DFT results

r²SCAN on r²SCAN+rVV10 geometries gives intact adsorbed benzotriazole on bare α-Al2O3(0001) (coverage 0.73 per nm²) an adsorbate-induced vacuum level shift relative to the adsorbate-free surface of -0.38 eV.

PBEsol on rescaled r²SCAN geometries predicts that a free-standing 1.05 nm thick (110) film of RuAl [Pm-3m] (5 atomic layers, with 7.9 N atoms/nm² adsorbed in an ordered layer on the top face, 300 K, current along [001]) (remark: not checked against measurements; functionals differ widely on its moments) has a width-normalized ballistic conductance of 12.3 G₀/nm, a specific ballistic conductance Gb/A of 0.904 ×10¹⁵ S/m², a bulk-normalized ballistic conductance per area of 0.706, a σ/σ_bulk in the constant relaxation time approximation with τ = τ_bulk of 0.421 and a G_bal/G_bal,clean along the same crystal direction of 0.772.

HISS predicts that Ca on Si's site in 4H-SiC [P63mc] (on the quasi-cubic site of Si, net spin 2 μB at charge 0 and 1 μB at charge -1) (remark: the spin is unsure; from an extrapolated curve; such barriers missed their lab check, and real ones can be far lower) has a classical barrier for electron capture at charge state 0 (configuration-coordinate diagram) of 1.60 eV and a hole capture barrier Eb (classical, CCD, initial charge state q = -1) of 0.45 eV.

r²SCAN+rVV10 predicts that an adatom of S on free-standing monolayer 2H-WS2 has a stable charge state at midgap Fermi level of 0.00 e.

PBEsol on r²SCAN+rVV10 geometries predicts that a free-standing (100) slab of antipolar orthorhombic (Pbca) Hf0.5Zr0.5O2 with 6 cation layers (orientation given in the axes of a 10.0 × 5.2 × 5.1 Å cell, Hf planes alternating with Zr planes, 3 H2O per surface, in-plane cell area 27 Å²) (remark: not checked against measurements; some molecules are loosely bound and turn easily; sensitive to the arrangement of H) has an absolute difference in E_vac between the top and bottom surfaces of 1.37 eV.

ωB97X-D3(BJ) gives gaseous GeCl2(NHMe2)⁺ (doublet, cation of: dichloro(dimethylamine)germanium) a Ge(center)–Cl(ligand) distance of 2.107 Å, a Ge–N distance of 2.006 Å, a Cl-Ge-Cl bond angle of 114 ° and a bond angle ∠(Cl–Ge–N) of 102 °.

r²SCAN+rVV10 gives polar orthorhombic HfO2 (space group Pca2_1) with 3.12% of the cations replaced by Sc and 1.56% of the anions replaced by F (zero stress, single Hf31ScO63F SQS, single domain, axis 1 ∥ long axis, axis 3 ∥ P (fluorite reference)) (remark: not checked against measurements) an e33 of -1.34 C/m2, an e31 of -1.53 C/m2, an e32 of -1.42 C/m2, an e15 of -0.24 C/m2 and an e24 of 0.61 C/m2.

RPBE//rev-vdW-DF2 predicts that the reaction 3 Mo((CH3)3CN)2(N(CH3)2)2(g) + SiH3CH3(g) → Mo3Si(s) + 6 CH3C(CH2)CH3(g) + 6 CH3NCH2(g) + HCN(g) + 17/2 H2(g) + 5/2 N2(g) (remark: this method missed its lab check, putting depositions too far uphill) has a reaction energy from total electronic energies of 8.67 eV, a ΔG_rxn (200 °C, each gas at 1 bar) of -7.65 eV, a ΔG_rxn (300 °C, each gas at 1 bar) of -10.53 eV and a ΔG_rxn (400 °C, each gas at 1 bar) of -13.41 eV.

LDA predicts that Sn-substituted Pbca HfO2 (antipolar orthorhombic), Sn/(all cations) = 12.5% (stress-free, Hf28Sn4O64 SQS supercell, one configuration) (remark: not checked against measurements) has a short lattice constant of the pseudocubic cell of 4.952 Å, an intermediate-length cell edge in the pseudocubic setting of 5.005 Å and a longest pseudocubic axis of 5.175 Å.

PBEsol predicts that the band of the antisymmetric N-H stretch of hydrogen-bonded NH2 bonded to Si (one mode per cell) at the reacting site after the step Mo(CO)6 → Mo(CO)5* + CO on β-Si3N4(0001) with 6.0 NH2 and 6.0 NH per nm² (1.5 nm² cell) (remark: not checked against measurements; the product may have lower forms) has an IR band intensity per simulation cell (electric field along the surface normal) of 20 km/mol.

PBE0-D3(BJ)//ωB97X-D3(BJ) gives the gas-phase dissociative ionization e⁻ + CoCl2(NH3) → CoCl(NH3) + Cl⁺ + 2 e⁻ (remark: not checked against measurements) a thermodynamic threshold (T = 0 K) of 16.67 eV.

HSE06-D3(BJ)//r²SCAN+rVV10 gives the reaction 2 Bi (top layer) → Bi2(g) + a dimer vacancy (desorption of a group V dimer) at the two atoms of one dimer (bare Bi and bare Bi) on clean Si(001)-2×1, strained by −3.0% in its plane, with its top layer of Bi (2.22 nm² surface cell) (remark: not checked against measurements; for the first to leave a perfect terrace) a net reaction energy to the desorbed, separated products of 3.44 eV.

HSE06 (relaxed in HSE06) predicts that a single water molecule incorporated molecularly or as two hydroxyl groups in melt-quenched amorphous InGaZnO4 (3 K/ps) (at a site beside a void where it rests at charge 0 as two hydroxyls, with O bonded to Zn at 2.17 Å, In at 2.21 Å, Ga at 2.31 Å, and O bonded to Ga at 1.99 Å, In at 2.15 Å) (remark: a learned potential made the glass; not checked against measurements, and a related check on crystals missed; one site in one model) has an energy of two hydroxyls relative to the intact molecule of -0.32 eV.

r²SCAN + harmonic transition-state theory predicts that a near-interface Si dangling-bond defect (two Ge neighbors, one O neighbor) in HfO2/SiO2/strained Si0.75Ge0.25(001) (lattice-matched in plane to Si) (0.4 Å into the Si0.75Ge0.25 from interface 4, the lower (001) face of Si0.75Ge0.25 against SiO2, total charge 0, reaction: among the atoms of Si-Cl + H2O, a step that breaks Si-Cl and forms Si-O, Hf-Cl and Cl-H) (remark: one path at one site in one model; a more direct path may be much lower; the reactants have a lower arrangement; only H's modes are counted, with one too many at the saddle; no tunnelling; not checked against measurements) has a hydrogen/deuterium rate ratio of the forward reaction at 125 °C of 1.2 and a hydrogen/deuterium rate ratio of the forward reaction at 400 °C of 1.1.

r2SCAN gives an O vacancy with added N near the interface of monoclinic HfO2(001) on amorphous SiO2 (0.2 Å into the monoclinic HfO2 from interface 1) (remark: one site in one model; the defect moves or rebonds away from this site; a lower electronic state wasn't relaxed; includes a wider rearrangement of the stack; not checked against measurements) a binding energy (positive if bound) relative to a free N atom (Fermi level at the VBM of monoclinic HfO2) of 2.73 eV.

ωB97M-V/SMD//B3LYP-D4 predicts that the third transition state in the aqueous cleavage of the Ge-O bond of Ge(OH)3-OGe(OH)3 (a cluster model of GeO2) by acetic acid (3 further explicit waters, etchant at 1 mol/L, associative path; at this point: Ge-O breaks) has a Wiberg index of the scissile Ge–O bond to the leaving group of 0.17, an intrinsic atomic orbital (IAO) charge on the Ge center of 1.75 e and an IAO partial charge of the leaving oxygen atom of -0.83 e.

B2GP-PLYP-D3(BJ)//ωB97X-D3(BJ) predicts that gaseous PbF2 (name: lead difluoride) (remark: not checked against measurements) has a vertical ionization potential of 11.80 eV, an adiabatic IE of 11.56 eV, an EA_vert of 1.07 eV, an EA (adiabatic) of 1.25 eV and a VDE of the anion of 1.39 eV.

RPBE//r²SCAN+rVV10 gives the reaction GeH4(g) → GeH3* + H* (dissociative adsorption; GeH3 goes to the P atom and H to the Ge atom) at the two atoms of one dimer (bare Ge and bare P) on adsorbate-free Ge(001)-(2×1) (2.56 nm² surface cell) (remark: not checked against measurements) a pre-reaction adsorption energy, negative when bound of 0.01 eV and a reaction energy relative to the separated reactants of -0.77 eV.

ωB97M-V//ωB97X-D3(BJ) predicts that the CrO2I + I⁺ + 2e⁻ channel in the electron ionization of gas-phase CrO2I2 (remark: not checked against measurements; unsure, as CCSD(T) disagrees; the double hybrid and the other functionals disagree; includes a large, rough spin-orbit shift) has a thermodynamic threshold (T = 0 K) of 11.80 eV.

PBEsol predicts that Ca and Hf co-doped wurtzite AlN (8.33% and 8.33% of cation sites, respectively) ((0001) film, biaxial strain ε = +3%, one quasi-random cation arrangement in an Al40Ca4Hf4N48 cell) (remark: the same calculation in r2SCAN+rVV10 missed its lab check) has an electromechanical coupling coefficient k_t² of 24.9 %.

r²SCAN+rVV10//rev-vdW-DF2 gives CH2C* → CH2* + C* on Si-terminated NiSi2(111) (remark: the same calculation in rev-vdW-DF2 missed its lab check; the surface itself rearranges; a much lower path may exist) a forward barrier Ea,fwd, referenced to the adsorbed reactant of 2.66 eV.

optB88-vdW//r²SCAN+rVV10 gives MoCl5 adsorbed on a full inhibitor layer of hexafluoroacetylacetone (enol) (bound by Hhfac → C5HO2F6* + ½ H2; 2.0 per nm²) on pristine W(110) (1.48 nm² supercell) (remark: not checked against measurements) an adsorption energy of the intact molecule, negative when bound of -2.26 eV.

r2SCAN gives LaRhAs (lanthanum rhodium arsenide) [I4_1md] (relaxed using the r2SCAN functional) a resistivity–mean free path product for transport along a, constant-λ approximation of 18.9 ×10⁻¹⁶ Ω m², a resistivity–mean free path product for transport along c, constant-λ approximation of 32.0 ×10⁻¹⁶ Ω m² and a product of bulk resistivity and electron mean free path ρ0λ (constant λ, conductivity averaged over directions) of 21.9 ×10⁻¹⁶ Ω m².

r²SCAN+rVV10 gives a 4-atom Al cluster on the bare TiN(100) surface (most favorable lying-down configuration) a shortest Al-Al internuclear distance in the cluster of 2.85 Å, a d_min to surface N of 1.96 Å, a Q_Bader of the cluster of 1.42 e, a total Hirshfeld spin moment of the cluster of 0.0 μB and a cluster–support adhesion energy, E_adh (gas-phase cluster fixed in the adsorbed geometry as reference, positive for binding) of 7.78 eV.